Computed values

borophosphosilicate glass with three B and two P to 14 Si (modelled as Si28B6P4O75), reaction B-O + CH3OH → B-OCH3 + H-O of one molecule with one B-O bond, at one 1.35 Å bond picked as typical, with the attacked B bonded to 3 O, and the leaving O to 1 B and 1 Si at an angle of 149° to the bond, with the molecule beside it, before it reacts
functional: r2SCAN+rVV10
remark: the glass is a bond-switching model
distance from the attacked B to the leaving O: 1.41 Å
distance from the attacked B to the molecule's O: 1.67 Å
distance from the molecule's O to the transferred H: 0.98 Å
distance from the leaving O to the transferred H: 2.71 Å